Computed values

| crystal | case | theory | remark | result |
|---|---|---|---|---|
| polar orthorhombic (Pca21) Hf0.5Zr0.5O2 with Lu on 3.12% of the cation sites and Ta on 3.12% of the cation sites | stress-free, one quasi-random Hf15Zr15LuTaO64 cell, uniform polarization reversal with oxygen crossing the cation planes, through Pbcm | r2SCAN+rVV10 | - | volume per cation site (at the transition state) 32.68 Å³; theoretical band gap (at the transition state) 4.24 eV |
| wz-AlN with a cation-site Gd concentration of 33.3% | (0001) film, -2% biaxial strain, one Al32Gd16N48 SQS | r2SCAN+rVV10 | - | volume per cation site 24.92 Å³; c/a ratio 1.627; mean internal parameter u 0.3805; mean in-plane stress (positive if tensile) -5.2 GPa |
| wz-Ga0.75Sc0.25N with a cation-site B concentration of 4.17% | relaxed lattice parameters and positions (zero stress), one Ga34Sc12B2N48 SQS, no configurational averaging | r2SCAN+rVV10 | - | volume per cation site 23.43 Å³; c/a ratio 1.586; mean internal parameter u 0.3845 |
| orthorhombic Pca2_1 Hf0.5Zr0.5O2 with Al and Y on 6.25% and 6.25% of the cation sites and compensating V_O on 3.12% of the O sites | zero stress, single Hf14Zr14Al2Y2O62 SQS, homogeneous polarization switching via Pbcm, O ions crossing the cation planes | r2SCAN+rVV10 | - | volume per cation site (at the transition state) 32.66 Å³; theoretical band gap (at the transition state) 3.55 eV |
| polar orthorhombic (Pca21) HfO2 with Ce on 12.5% of the cation sites | stress-free, one quasi-random Hf28Ce4O64 cell | r2SCAN+rVV10 | - | volume per cation site 34.13 Å³; mean polar displacement of the anions from their fluorite sites 0.268 Å |
| polar orthorhombic (Pca21) HfO2 with Cd on 6.25% of the cation sites and compensating vacancies on 3.12% of the O sites | stress-free, one quasi-random Hf30Cd2O62 cell, uniform polarization reversal through the tetragonal structure | r2SCAN+rVV10 | the tetragonal structure is distorted | volume per cation site (at the transition state) 33.51 Å³; theoretical band gap (at the transition state) 4.00 eV |
| Ti-doped polar orthorhombic ZrO2 (Pca2₁) with Ti on 3.12% of cation sites | zero stress, one Zr31TiO64 SQS supercell, coherent switching path through the t-phase | r2SCAN+rVV10 | - | volume per cation site (at the transition state) 33.89 Å³; theoretical band gap (at the transition state) 3.69 eV |
| 3.12 cat.% La + 3.12 cat.% Gd co-doped tetragonal HfO2 (P42/nmc) with compensating O vacancies on 1.56% of O sites | relaxed lattice parameters and positions (zero stress), one Hf30LaGdO63 SQS, no configurational averaging | r2SCAN+rVV10 | the tetragonal cell is distorted, and is tetragonal only on average | volume per cation site 33.55 Å³ |
| polar orthorhombic (Pca21) HfO2 with Ta on 3.12% of the cation sites and N on 1.56% of the anion sites | stress-free, one quasi-random Hf31TaO63N cell, uniform polarization reversal with the polar and spacer layers swapping roles | r2SCAN+rVV10 | another path to the same state is lower | volume per cation site (at the transition state) 35.09 Å³; theoretical band gap (at the transition state) 4.40 eV |
| Ti-doped polar orthorhombic Hf0.5Zr0.5O2 (Pca2₁) with Ti on 12.5% of cation sites | zero stress, one Hf14Zr14Ti4O64 SQS supercell, coherent switching path through the t-phase | r2SCAN+rVV10 | the tetragonal structure is distorted | volume per cation site (at the transition state) 33.29 Å³; theoretical band gap (at the transition state) 3.41 eV |
| layered hexagonal (held flat) AlN with Sc on 45.8% of the cation sites | stress-free, one quasi-random Al26Sc22N48 cell | r2SCAN+rVV10 | - | volume per cation site 22.71 Å³; c/a ratio 1.243 |
| wz-AlN with a cation-site Sc concentration of 16.7% | (0001) film, +2% biaxial strain, one Al40Sc8N48 SQS | r2SCAN+rVV10 | - | volume per cation site 22.33 Å³; c/a ratio 1.511; mean internal parameter u 0.3958; mean in-plane stress (positive if tensile) 7.1 GPa |
| antipolar orthorhombic (Pbca) ZrO2 doped with 18.8 cat.% Si | relaxed lattice parameters and positions (zero stress), one Zr26Si6O64 SQS, no configurational averaging | r2SCAN+rVV10 | - | volume per cation site 33.22 Å³ |
| polar orthorhombic (Pca21) HfO2 with Gd on 12.5% of the cation sites and compensating vacancies on 3.12% of the O sites | zero stress, single Hf28Gd4O62 SQS cell, homogeneous polarization switching with polar and spacer layers interchanged | r2SCAN+rVV10 | 4f levels left out | volume per cation site (at the transition state) 34.12 Å³; theoretical band gap (at the transition state) 4.34 eV |
| non-polar orthorhombic (Pbcn) HfO2 with Ni on 3.12% of the cation sites and compensating vacancies on 1.56% of the O sites | stress-free, one quasi-random Hf31NiO63 cell | r2SCAN+rVV10 | - | volume per cation site 36.31 Å³; net spin moment of the cell (from a start with parallel spins) 2 μB |
| polar orthorhombic (Pca21) ZrO2 with Cd on 6.25% of the cation sites and compensating vacancies on 3.12% of the O sites | zero stress, one Zr30Cd2O62 SQS supercell, coherent switching path through the t-phase | r2SCAN+rVV10 | - | volume per cation site (at the transition state) 34.18 Å³; theoretical band gap (at the transition state) 3.80 eV |
| wurtzite Al0.83Sc0.17N with compensating vacancies on 2.08% of the cation sites and compensating vacancies on 2.08% of the N sites | stress-free, one quasi-random Al39Sc8N47 cell, lowest unconstrained path found for polarization reversal in 48 formula units | r2SCAN+rVV10 | - | volume per cation site (at the transition state) 22.28 Å³; c/a ratio (at the transition state) 1.580; theoretical band gap (at the transition state) 1.49 eV |
| polar orthorhombic (Pca21) Hf0.5Zr0.5O2 with Lu on 6.25% of the cation sites and compensating vacancies on 1.56% of the O sites | zero stress, single Hf15Zr15Lu2O63 SQS cell, homogeneous polarization switching with polar and spacer layers interchanged | r2SCAN+rVV10 | - | volume per cation site (at the transition state) 33.72 Å³; theoretical band gap (at the transition state) 4.13 eV |
| o-HfO2 (Pca2₁, polar) with 1.56% of O sites vacant and uncompensated | Hf32O63 cell at zero stress, coherent polarization reversal in which polar layers become spacers and vice versa | r2SCAN+rVV10 | another path to the same state is lower | volume per cation site (at the transition state) 35.14 Å³; theoretical band gap (at the transition state) 2.18 eV |
| Ge-doped t-Hf0.5Zr0.5O2 (P42/nmc, 6.25% Ge on cation sites) | relaxed lattice parameters and positions (zero stress), one Hf15Zr15Ge2O64 SQS, no configurational averaging | r2SCAN+rVV10 | - | volume per cation site 33.21 Å³ |
| wurtzite GaN with 2.08% of the anions replaced by As | no applied stress or strain, modeled with a Ga48N47As cell | r2SCAN+rVV10 | - | volume per cation site 22.97 Å³; c/a ratio 1.629; mean internal parameter u 0.3766 |
| wz-AlN with a cation-site Lu concentration of 16.7% | (0001) film, +2% biaxial strain, Al40Lu8N48 SQS cell, homogeneous polarization switching via the h-BN-like structure | r2SCAN+rVV10 | - | volume per cation site (at the transition state) 20.65 Å³; c/a ratio (at the transition state) 1.362; theoretical band gap (at the transition state) 2.59 eV |
| wz-Al0.67Sc0.33N with a cation-site B concentration of 8.33% | (0001) film, +1% biaxial strain, one Al28Sc16B4N48 SQS | r2SCAN+rVV10 | - | volume per cation site 22.59 Å³; c/a ratio 1.481; mean internal parameter u 0.4081; mean in-plane stress (positive if tensile) 2.8 GPa |
| Cd-doped antipolar orthorhombic Pbca Hf0.5Zr0.5O2 with 3.12% Cd on the cation sites and 1.56% charge-compensating O vacancies on the O sites | relaxed lattice parameters and positions (zero stress), one Zr16Hf15CdO63 SQS, no configurational averaging | r2SCAN+rVV10 | - | volume per cation site 33.43 Å³ |